formula; space group; case; method; result
cubic perovskite strontium titanate; -; +2% uniaxial strain along [110], other dimensions held; PET-MAD-S 1.6 (machine-learned potential); "energy relative to the unstrained structure 4.662 meV/atom; stress along the uniaxial loading direction (positive for tension) 6.157 GPa"
AlAsGa₃P₃; Cm, monoclinic; -1.5% biaxial strain in the (001) plane; PET-OMat-S (machine-learned potential); "energy relative to the unstrained structure 4.359 meV/atom; ⟨σ∥⟩ (tension positive) -2.190 GPa"
Al₃GaO₈Zn₂; Cm, monoclinic; +1.5% biaxial strain in the (001) plane; MACE-MPA-0+D3(BJ) (machine-learned potential); "energy relative to the unstrained structure 3.522 meV/atom; ⟨σ∥⟩ (tension positive) 3.669 GPa"
LaFeO3; Pnma; +2.25% biaxial strain in the (010) plane, other dimensions held; PET-OMat-S (machine-learned potential); "energy relative to the unstrained structure 13.42 meV/atom; ⟨σ∥⟩ (tension positive) 7.220 GPa"
In2SeS; R3m; -0.75% uniaxial strain along [0001]; PBE+D3(BJ); "energy relative to the unstrained structure 0.162 meV/atom; stress along the uniaxial loading direction (positive for tension) -0.241 GPa"
CaO₆SrTi₂; I4̄2m, tetragonal; -1.5% biaxial strain in the (001) plane; PET-OMat-S (machine-learned potential); "energy relative to the unstrained structure 4.977 meV/atom; ⟨σ∥⟩ (tension positive) -4.546 GPa"
Pt₂S₃Tl; P3̄m1, trigonal; -1.5% biaxial strain in the (0001) plane; PBE; "energy relative to the unstrained structure 3.686 meV/atom; ⟨σ∥⟩ (tension positive) -1.662 GPa"
AlGe₂SbSe₅; P3m1, trigonal; +0.8% biaxial strain in the (0001) plane; rev-vdW-DF2; "energy relative to the unstrained structure 0.947 meV/atom; ⟨σ∥⟩ (tension positive) 0.841 GPa"